Simulation summary

When HfSi4C5 (space group P3m1) is calculated with GFN1-xTB (tight binding), the calculated band gap is 1.25 eV.

When PdNiGeSi (space group P4mm) is calculated with PET-OMat-S (machine-learned potential), the B0 is 140 GPa.

We ran r2SCAN on TaSi5Ge6 (space group C2) (remark: without LO-TO splitting) and found that its ω_max(Γ) is 390 cm^-1.

We ran WC on MgCdZnTe3 (space group P3m1) and found that its formation energy from the elements is -0.46 eV atom⁻¹.

We ran PBE on CdLaScO4 (space group I4mm) and found that its mh* (harmonic average over directions) is 1.148 m0.

We ran GFN1-xTB (tight binding) on SnSi5 (space group C2/m) and found that its average volume per atom is 23.4 Å³/atom.

When SrNb2O6 (space group P4/mmm) is calculated with r2SCAN (remark: doubtful), the mh* (harmonic average over directions) is 1.440 m0.

When VSnSe2S2 (space group P3m1) (-4.5% uniaxial strain along [1-100]) is calculated with LDA, the DOS near EF (about ±0.2 eV) is 0.388 states/eV per atom, the spin polarization P close to the Fermi level is 45.97 % and the largest on-site spin moment is 0.960 μ_B.

We ran PBE on TaTiCo6Al4 (space group Pmm2) and found that its a is 2.948 Å, its b lattice parameter is 5.820 Å, its lattice parameter c is 8.739 Å, its density ρ is 7.645 g/cm³ and its average nearest-neighbor distance is 2.521 Å.

When Sn2CGe (space group R3m) is calculated with MACE-MPA-0 (machine-learned potential), the average volume per atom is 22.2 Å³/atom.

When Ba2ZrTiO6 (space group P4/mmm) (+2% axial strain in the [001] direction) is calculated with r2SCAN, the total energy per atom referenced to zero strain is 4.052 meV/atom and the uniaxial stress (tension positive) is 4.897 GPa.

When rutile GeO2 (space group P42/mnm) is calculated with rVV10 (remark: doubtful: it includes the strain energy of another functional's geometry), the relative energy E_rel (reference: C2221 structure) is -158.2 meV/atom.

When Ti2YScO6 (space group P3m1) (pressure: 1.5 GPa) is calculated with SCAN, the DOS near EF (about ±0.2 eV) is 0.365 states/eV per atom, the spin polarization P close to the Fermi level is 100 % and the largest on-site spin moment is 0.953 μ_B.

We ran LDA on PtPd2NiSi4 (space group Pm) ((001)-plane biaxial strain: -2%) and found that its a is 5.314 Å, its b lattice parameter is 3.393 Å, its lattice parameter c is 5.976 Å, its density ρ is 8.922 g/cm³, its average nearest-neighbor distance is 2.349 Å and its distance from palladium to the closest atom in its first coordination shell is 2.373 Å.

When MgTiCo6C2 (space group P4/mmm) (-1% axial strain in the [100] direction) is calculated with MACE-MPA-0 (machine-learned potential), the average volume per atom is 10.5 Å³/atom.

We ran rVV10 on BiGe2SbTe5 (space group P3m1) and found that its formation energy from the elements is -0.14 eV atom⁻¹.

We ran PBE on Al2CS (space group R3m) ((0001)-plane biaxial strain: -3%) and found that its out-of-plane strain normal to (0001) is 1.241 %.

We ran LDA on PtAl2 (space group I4/mmm) (-3% biaxial strain in (001), no Poisson relaxation) and found that its DOS near EF (about ±0.2 eV) is 0.228 states/eV per atom and its mean Fermi velocity ⟨vF⟩ is 9.586 10⁵ m/s.

When K5CuSe3 (space group P-62m) is calculated with PBE+D3, the average volume per atom is 34.9 Å³/atom.

When AlB4N3As2 (space group Cm) is calculated with PBEsol, the DOS near EF (about ±0.2 eV) is 0.208 states/eV per atom.

When TaNb3N4 (space group Pmm2) is calculated with PET-MAD-S 1.6 (machine-learned potential) (remark: doubtful: it relaxed to a cell whose proportions differ from the given one's by over 8%), the formation energy from the elements is -1.15 eV atom⁻¹.

When AuCoSn2 (space group R3) is calculated with PET-OMat-S (machine-learned potential), the B0 is 96 GPa.

We ran PBEsol on WMoSi4 (space group C2/m) (+3% axial strain in the [001] direction) and found that its average volume per atom is 13.6 Å³/atom.

We ran PET-MAD-S 1.6 (machine-learned potential) on Mg5S4Te (space group I-4m2) and found that its lowest zone-centre optic mode frequency (negative when imaginary) is 60.26 cm^-1.

We ran PBE on AgBiV4O12 (space group P-1) and found that its longest V–neighbour distance in the first coordination sphere is 2.032 Å.

When Ga4SeS3 (space group P3m1) ((0001)-plane biaxial strain: +0.8%) is calculated with PBE+D3(BJ), the electron effective mass m* is 0.17 m0.

We ran PBE+U on K3NiO3 (space group C2/m) and found that its formation energy from the elements is -1.37 eV atom⁻¹.

When Al2O3 (space group Pnnm) is calculated with PBE (remark: doubtful), the mh* (harmonic average over directions) is 2.370 m0.

We ran PBEsol on Al4P2AsSb (space group Pmm2) (same cell size and shape as Ga4P2AsSb) and found that its calculated minimum vertical band gap is 0.893 eV.

We ran r2SCAN on a sheet of MoSSe and found that its valence band maximum below the vacuum level is 5.79 eV.

When YGa3O6 (space group R3) is calculated with HSE06@PBE, the calculated minimum vertical band gap is 4.332 eV.

When TiNiCu (space group I4mm) (-1% axial strain in the [110] direction) is calculated with PET-OMat-S (machine-learned potential), the total energy per atom referenced to zero strain is 1.071 meV/atom and the uniaxial stress (tension positive) is -2.607 GPa.